Simulation summary

Calculations on Na3LiB4C4 in P-6m2 with DFT-PBEsol yield an E$_{f}$ of -0.09 eV per atom.
With DFT (LDA), we obtain for CsVSe2 in C2/c (spins ferromagnetic) (remark: doubtful: it includes the strain energy of another functional's geometry) an E$_{f}$ of -0.97 eV per atom.
Calculations on tetragonal Ta$_{4}$RhAl in No. 97 with DFT-PBEsol yield an E$_{f}$ of -0.19 eV per atom.
Calculations on monoclinic Hf$_{6}$AlGa$_{2}$N$_{3}$ in No. 12 with hybrid DFT (HSE06) yield an E$_{f}$ of -1.09 eV per atom.
Calculations on trigonal Zn$_{3}$STe$_{2}$ in No. 156 with DFT (r2SCAN) (remark: doubtful: it includes the strain energy of another functional's geometry) yield an E$_{f}$ of -0.63 eV per atom.
Calculations on cubic CrMn$_{3}$ in No. 221 with DFT (LDA) yield an E$_{f}$ of 0.07 eV per atom.
Calculations on orthorhombic InGa$_{2}$Al$_{2}$P$_{5}$ in No. 21 with BLYP (remark: doubtful: it includes the strain energy of another functional's geometry) yield an E$_{f}$ of -0.55 eV per atom.
With MACE-MPA-0 (machine-learned potential), we obtain for Zn3Hg3Se5Te in C2/m an E$_{f}$ of -0.19 eV per atom.
Calculations on Cu6InGe in P4/mmm with rMS-RPBEl (remark: doubtful: it includes the strain energy of another functional's geometry) yield an E$_{f}$ of -0.01 eV per atom.
Calculations on Ti3VCr2N2 in P-3m1 with N12 (remark: doubtful: it includes the strain energy of another functional's geometry) yield an E$_{f}$ of -0.56 eV per atom.
Calculations on monoclinic Na$_{4}$IrS$_{4}$ in No. 12 with DFT-PBEsol (remark: not the ground state) yield an E$_{f}$ of -0.64 eV per atom.
Calculations on hexagonal CaLaYCu$_{6}$ in No. 191 with PET-OMat-S (machine-learned potential) yield an E$_{f}$ of -0.19 eV per atom.
With DFT (r2SCAN), we obtain for trigonal ZrWSe$_{2}$Te$_{2}$ in No. 164 (remark: doubtful: it includes the strain energy of another functional's geometry) an E$_{f}$ of -0.55 eV per atom.
Calculations on trigonal Pb$_{5}$ZnSe$_{5}$Te in No. 143 with PET-OMat-S (machine-learned potential) yield an E$_{f}$ of -0.44 eV per atom.
With DFT (r2SCAN), we obtain for orthorhombic Sc$_{2}$Al$_{6}$AsP$_{3}$ in No. 38 an E$_{f}$ of -0.37 eV per atom.
With r²SCAN+D3(BJ), we obtain for hexagonal WSeTe in No. 186 an E$_{f}$ of -0.32 eV per atom.
With DFT (r2SCAN), we obtain for rhombohedral GaTlF$_{6}$ in No. 148 an E$_{f}$ of -2.44 eV per atom.
With DFT (r2SCAN), we obtain for tetragonal GdPtPO in No. 129 an E$_{f}$ of -2.02 eV per atom.
With r²SCAN+rVV10, we obtain for orthorhombic KAlHf$_{2}$O$_{6}$ in No. 38 (remark: doubtful: it includes the strain energy of another functional's geometry) an E$_{f}$ of -3.18 eV per atom.
With hybrid DFT (HSE06), we obtain for trigonal NbMo$_{3}$SSe$_{7}$ in No. 156 (remark: doubtful: it includes the strain energy of another functional's geometry) an E$_{f}$ of -0.78 eV per atom.
Calculations on Pt9AlSn2 in P4/mmm with N12 yield an E$_{f}$ of -0.55 eV per atom.
Calculations on orthorhombic NbTiSe$_{4}$ in No. 65 with DFT-PBEsol yield an E$_{f}$ of -0.83 eV per atom.
Calculations on orthorhombic Ag$_{5}$Pd$_{5}$Sn$_{2}$ in No. 25 (Pmm2 configuration, 58% heteroatomic pairs) with DFT-PBEsol yield an E$_{f}$ of -0.23 eV per atom.
Calculations on orthorhombic Co$_{2}$Ni$_{3}$Si$_{10}$ in No. 71 with DFT (LDA) (remark: doubtful: it includes the strain energy of another functional's geometry) yield an E$_{f}$ of -0.55 eV per atom.